First-principles data

Crystal	Space group	Functional	ΔHf [eV atom⁻¹]
orthorhombic Ca7Cd3N2	No. 65	r2SCAN	-0.6